r²SCAN + spin-orbit coupling predicts that positive charge carriers (holes) in AgGaTeSe [I212121, #24] (remark: The undoped crystal's own electrons and holes change the coefficient by 10 μV/K or more up to 10¹⁸ per cm³ at 900 K, and the second set's often at heavier doping and lower temperature too. Those values hang on the gap, and on giving electrons and holes the same relaxation time. r2SCAN usually makes a gap too narrow. HSE06 gives these bands a gap of 1.18 eV) has a max. power factor/τ (Seebeck magnitude ≥ 100 μV/K, T = 300 K) of 6.2 ×10¹⁰ W/(m K² s).
HSE06 + spin-orbit coupling gives positive charge carriers (holes) in HfP2S6 [Fdd2, #43] a maximum power factor per unit relaxation time (PF/τ) at 300 K of 13 ×10¹⁰ W/(m K² s), a maximum power factor per unit relaxation time (PF/τ) at 600 K of 18 ×10¹⁰ W/(m K² s) and a maximum power factor per unit relaxation time (PF/τ) at 900 K of 19 ×10¹⁰ W/(m K² s).
r²SCAN + spin-orbit coupling gives electron carriers in Ga(SO4)F [C2/c, #15] a maximum power factor per unit relaxation time (PF/τ) at 300 K of 3.0 ×10¹⁰ W/(m K² s), a maximum power factor per unit relaxation time (PF/τ) at 600 K of 8.5 ×10¹⁰ W/(m K² s) and a maximum power factor per unit relaxation time (PF/τ) at 900 K of 15 ×10¹⁰ W/(m K² s).
HSE06 + spin-orbit coupling predicts that positive charge carriers (holes) in molybdenum ditelluride [P-6m2, #187] has a maximum power factor per unit relaxation time (PF/τ) at 300 K of 5.3 ×10¹⁰ W/(m K² s), a maximum power factor per unit relaxation time (PF/τ) at 600 K of 11 ×10¹⁰ W/(m K² s) and a maximum power factor per unit relaxation time (PF/τ) at 900 K of 23 ×10¹⁰ W/(m K² s).
HSE06 + spin-orbit coupling gives electron carriers in BaAu2P4 [Fddd, #70] a maximum power factor per unit relaxation time (PF/τ) at 300 K of 13 ×10¹⁰ W/(m K² s), a maximum power factor per unit relaxation time (PF/τ) at 600 K of 37 ×10¹⁰ W/(m K² s) and a maximum power factor per unit relaxation time (PF/τ) at 900 K of 57 ×10¹⁰ W/(m K² s).
r²SCAN + spin-orbit coupling predicts that electron carriers in Cs2PoBr6 [Fm-3m, #225] has a maximum power factor per unit relaxation time (PF/τ) at 300 K of 11 ×10¹⁰ W/(m K² s), a maximum power factor per unit relaxation time (PF/τ) at 600 K of 16 ×10¹⁰ W/(m K² s) and a maximum power factor per unit relaxation time (PF/τ) at 900 K of 15 ×10¹⁰ W/(m K² s).
r²SCAN + spin-orbit coupling gives electron carriers in AgCN4H4 [P-1, #2] a maximum power factor per unit relaxation time (PF/τ) at 300 K of 10 ×10¹⁰ W/(m K² s), a maximum power factor per unit relaxation time (PF/τ) at 600 K of 21 ×10¹⁰ W/(m K² s) and a maximum power factor per unit relaxation time (PF/τ) at 900 K of 24 ×10¹⁰ W/(m K² s).
r²SCAN + spin-orbit coupling predicts that electron carriers in Ag2MgSnTe4 [I-4, #82] (remark: The undoped crystal's own electrons and holes change the coefficient by 10 μV/K or more up to 10¹⁸ per cm³ at 600 K and up to 10¹⁹ at 900 K, and the second set's often at heavier doping and lower temperature too. Those values hang on the gap, and on giving electrons and holes the same relaxation time. r2SCAN usually makes a gap too narrow. HSE06 gives these bands a gap of 0.89 eV) has a maximum power factor per unit relaxation time (PF/τ) at 300 K of 5.0 ×10¹⁰ W/(m K² s), a maximum power factor per unit relaxation time (PF/τ) at 600 K of 14 ×10¹⁰ W/(m K² s) and a maximum power factor per unit relaxation time (PF/τ) at 900 K of 22 ×10¹⁰ W/(m K² s).